First-principles data

formula	theory	reaction energy for sulfidation by H2S [eV per H₂S]
perovskite GdScO3	DFT-r2SCAN	-0.60